First-principles data

CaLaRhPd (C2) | HISS | average volume per atom: 24 Å³ per atom